DFT results

Ti<sub>3</sub>C [P6<sub>3</sub>22, #182] / r2SCAN / volume per atom 14.5 Å3/atom
AuCuNiSe [Immm, #71], nonmagnetic calculation / r2SCAN+rVV10 / volume per atom 14.8 Å3/atom